At the r²SCAN ΔSCF on r²SCAN+rVV10 geometries level, a surface Ti atom (bonded to 2 F and 4 O, and to O of the adsorbate; 1.4 Å below the adsorbate-free surface's top heavy atom) beside intact adsorbed iPrOH on fluorinated anatase TiO2(101), with 5.2 terminal F and 5.2 bridging F per nm² (coverage 0.86 per nm²) (remark: its lab check passed, but had no case like this; less sure for a transition metal in a compound) shows an initial-state contribution to the Ti 2p3/2 core-level shift relative to the substrate peak of 0.43 eV.